DFT results

r2SCAN+rVV10 with HSE06 band edges run on CaO(100)/rhombohedral GeTe(11-20) heterojunction, coincidence cell 2 finished: Ev(film) - Ev(substrate) = -1.94 eV, Ec(film) - Ec(substrate) = 2.67 eV
r2SCAN+rVV10 with HSE06 band edges run on cubic CdS(110)/AlWO4(20-1) heterojunction finished: Ev(film) - Ev(substrate) = 1.26 eV, Ec(film) - Ec(substrate) = 1.04 eV
r2SCAN+rVV10 with HSE06 band edges run on MgTe(10-10)/WSe2(0001) heterojunction finished: Ev(film) - Ev(substrate) = -0.804 eV, Ec(film) - Ec(substrate) = 0.894 eV
r2SCAN+rVV10 with HSE06 band edges run on Pna21 MgGeN2(010) on P42/mbc SeO2(100) finished: Ev(film) - Ev(substrate) = 1.97 eV, Ec(film) - Ec(substrate) = 1.12 eV
r2SCAN+rVV10 with HSE06 band edges run on Ba2HfS4(001)/cubic GeTe(100) heterojunction finished: Ev(film) - Ev(substrate) = -1.37 eV, Ec(film) - Ec(substrate) = -0.0297 eV
r2SCAN+rVV10 with HSE06 band edges run on Ag2GeO3(010)/TiO2(101) (P42/mnm) heterojunction finished: Ev(film) - Ev(substrate) = 0.245 eV, Ec(film) - Ec(substrate) = -1.89 eV
r2SCAN+rVV10 with HSE06 band edges run on Bi2Se3(0001)/hexagonal MoS2(0001) heterojunction finished: Ev(film) - Ev(substrate) = -0.149 eV, Ec(film) - Ec(substrate) = -1.37 eV
r2SCAN+rVV10 with HSE06 band edges run on VFeSb(100)/BaSnO3(100) heterojunction, coincidence cell 2 finished: Ev(film) - Ev(substrate) = 2.72 eV, Ec(film) - Ec(substrate) = 1.58 eV